r2SCAN predicts that an O atom (bonded to 1 In, 2 Ga and 1 Zn; 3.96 Å from the defect) at interstitial H (charge -1; as H on metal; nearest metals Ga at 1.6 Å, Ga at 2.1 Å, Zn at 3.3 Å, In at 3.3 Å and Ga at 3.3 Å) in InGaZnO₄ in the amorphous phase (remark: not checked against measurements; a learned potential made the glass; usually not the lowest form at this charge; without the cell's charged background, about 0.2 eV higher per unit of positive charge; with the core hole its sign may differ) has an initial-state O 1s binding-energy shift (relative to its element's mean in the defect-free film) of -0.12 eV and an initial-state O 1s binding-energy shift (relative to the same atom without the defect) of 0.06 eV.

r2SCAN gives an O atom (bonded to 3 Ga; 3.89 Å from the defect) at interstitial H (charge +1; as a hydroxyl; nearest metals Ga at 2.3 Å, Ga at 2.4 Å, Zn at 2.4 Å, Ga at 2.7 Å and Ga at 2.8 Å) in amorphous Ga-Zn oxide (Ga:Zn = 5:1) (remark: not checked against measurements; a learned potential made the glass; without the cell's charged background, about 0.2 eV higher per unit of positive charge; with the core hole its sign may differ) an initial-state O 1s binding-energy shift (relative to its element's mean in the defect-free film) of 0.39 eV and an initial-state O 1s binding-energy shift (relative to the same atom without the defect) of -0.09 eV.

r2SCAN gives an O atom (bonded to 1 In and 2 Ga; 3.28 Å from the defect) at interstitial H (charge -1; as a hydroxyl; nearest metals Zn at 2.5 Å, Zn at 2.5 Å, In at 2.6 Å, In at 2.9 Å and In at 3.0 Å) in In-Ga-Zn oxide (amorphous, 4:2:3 metal atomic ratio) (remark: not checked against measurements; a learned potential made the glass; it may ionize in a larger cell; metals trap two of the electrons, and in HSE06 such forms are almost never as stable as charge +1; without the cell's charged background, about 0.2 eV higher per unit of positive charge; with the core hole its sign may differ) an initial-state O 1s binding-energy shift (relative to its element's mean in the defect-free film) of -0.33 eV and an initial-state O 1s binding-energy shift (relative to the same atom without the defect) of 0.09 eV.

r2SCAN gives an O atom (bonded to 1 Ga and 3 Zn; 3.14 Å from the defect) at interstitial H (charge -1; as H on metal; nearest metals Zn at 1.6 Å, Zn at 1.7 Å, Zn at 2.2 Å, Zn at 2.8 Å and Zn at 3.2 Å) in amorphous Ga-Zn oxide (Ga:Zn = 1:5) (remark: not checked against measurements; a learned potential made the glass; usually not the lowest form at this charge; includes a lasting rearrangement of the glass; without the cell's charged background, about 0.2 eV higher per unit of positive charge; with the core hole its sign may differ) an initial-state O 1s binding-energy shift (relative to its element's mean in the defect-free film) of -0.34 eV and an initial-state O 1s binding-energy shift (relative to the same atom without the defect) of -0.09 eV.